DFT results

Crystal & Space group & Theory & Surface energy [J m⁻²] \\
\hline
tetragonal CsO$_4$Cl & I4/mmm & r2SCAN, for its lowest face & 0.03 \\